First-principles data

With PBE+D3(BJ), we obtain for neutral Se on the Mo site in NbMoSe₂S₂ in P3m1 (24-atom cell, from the pure elements) a defect formation energy of 5.01 eV.

With MACE-MPA-0 (machine-learned potential), we obtain for a neutral Ca monovacancy in CaSeO₄ in P6₂22 (36-atom cell, from the pure elements) a defect formation energy of 10.38 eV.

With optB88-vdW, we obtain for a neutral Al monovacancy in Ti₂AlN₃ in P-1 (36-atom cell, from the pure elements) (remark: doubtful: it includes the strain energy of another functional's geometry) a defect formation energy of 0.87 eV.

Calculations on a neutral Zr monovacancy in ZrSnSe₄ in C2/m (36-atom cell, from the pure elements) with DFT (LDA) (remark: doubtful: it includes the strain energy of another functional's geometry) yield a defect formation energy of 7.36 eV.

With DFT (LDA), we obtain for a neutral Se vacancy in WMoS3Se in P3m1 (24-atom cell, from the pure elements) (remark: doubtful: it includes the strain energy of another functional's geometry) a defect formation energy of 2.85 eV.

Calculations on a neutral N monovacancy in Cu₂NI in I-4m2 (36-atom cell, from the pure elements) with DFT (LDA) (remark: doubtful) yield a defect formation energy of 1.31 eV.

Calculations on a neutral B-on-C antisite in B2CSe in R3m (28-atom cell, from the pure elements) with PET-OMat-S (machine-learned potential) yield a defect formation energy of 1.51 eV.

With DFT-PBEsol, we obtain for a neutral Si monovacancy (site 4 of 7) in Si₇C₃Ge₄ in R3m (42-atom cell, from the pure elements) (remark: doubtful) a defect formation energy of 0.41 eV.

With SevenNet-l3i5 (machine-learned potential), we obtain for a neutral Zr vacancy in rock-salt ZrN in Fm-3m (32-atom cell, Zr-rich) a defect formation energy of 3.10 eV.

With DFT-PBEsol, we obtain for a neutral As vacancy in In3PAsSb in P3m1 (24-atom cell, from the pure elements) (remark: doubtful) a defect formation energy of 1.90 eV.

With DFT-r2SCAN, we obtain for neutral H in an interstitial position in Ti₃VO₈ in Cmmm (24-atom cell, from the pure elements) (remark: doubtful: it includes the strain energy of another functional's geometry) a defect formation energy of -0.36 eV.

With DFT-PBEsol, we obtain for neutral Nb on the Ru site in NbRu₂Al in Fm-3m (32-atom cell, from the pure elements) a defect formation energy of 2.25 eV.

Calculations on a neutral As monovacancy in nickeline (NiAs) (32-atom cell, Ni-rich) with MACE-MPA-0 (machine-learned potential) yield a defect formation energy of 1.11 eV.

Calculations on a neutral Ti monovacancy (site 3 of 3) in TiSiC₂ in P3m1 (36-atom cell, from the pure elements) with DFT-PBEsol yield a defect formation energy of 7.57 eV.

With PBE+D3(BJ), we obtain for neutral Sn on the Ti site in TiSnS₃Se in P3m1 (24-atom cell, from the pure elements) a defect formation energy of 2.78 eV.

With MACE-MPA-0 (machine-learned potential), we obtain for a neutral P monovacancy in In₄N₂PSb in P1 (32-atom cell, from the pure elements) a defect formation energy of 0.34 eV.

Calculations on a neutral As monovacancy (site 1 of 5) in Al₆PAs₅ in Cm (24-atom cell, from the pure elements) with DFT-PBE yield a defect formation energy of 3.84 eV.

Calculations on a neutral Sn vacancy (site 3 of 4) in Sn4Si3GeO16 in Imm2 (24-atom cell, from the pure elements) with WC (remark: doubtful: it includes the strain energy of another functional's geometry) yield a defect formation energy of 10.23 eV.

With DFT-PBE, we obtain for neutral O in an interstitial position in rock-salt PbTe (32-atom cell, Te-rich) a defect formation energy of -0.57 eV.

Calculations on a neutral Zr vacancy in BaZrO3 in I4/mcm (30-atom cell, from the pure elements) with DFT-PBEsol (remark: doubtful: it includes the strain energy of another functional's geometry) yield a defect formation energy of 16.61 eV.

Calculations on neutral S on the Se site (site 2 of 7) in ordered SnS₀.₂₅Se₁.₇₅ in Pm (24-atom cell, from the pure elements) with DFT (LDA) yield a defect formation energy of -0.24 eV.

With PET-OMat-S (machine-learned potential), we obtain for a neutral Si vacancy (site 1 of 3) in SiO2 in C2 (24-atom cell, Si-rich) a defect formation energy of 15.41 eV.

Calculations on neutral Cu on the Co site in CoCu in P-6m2 (36-atom cell, Cu-rich) with DFT-PBEsol yield a defect formation energy of 0.26 eV.

Calculations on a neutral Se monovacancy (site 3 of 4) in NbMo₃Se₈ in Pmm2 (24-atom cell, from the pure elements) with PBE+D3(BJ) yield a defect formation energy of 3.30 eV.